Calculated properties

## methylated amorphous SiO2 (a model of SiOCH), with 2.8 Si-CH3 and 1.4 OH per nm², reaction O-H* + Si2Cl6 → O-Si(SiCl3)Cl2* + HCl at a full inhibitor layer of (dimethylamino)trimethylsilane (bound by SiMe3(NMe2) + H* → SiC3H9* + C2H7N; 0.7 per nm²), 1.45 nm² cell
r2SCAN+rVV10 results
remark: not checked against measurements; one patch of a glass that a learned potential made; the slab may have a lower form
energy of the transition state with respect to the separated reactants: 0.89 eV
barrier height measured from the adsorbed state: 1.40 eV
ΔE_TS, inhibited minus uninhibited surface, each at its best site: 0.60 eV
final-state energy with products adsorbed, relative to reactants at infinite separation: -0.31 eV
reaction energy between isolated reactants and isolated products: 0.04 eV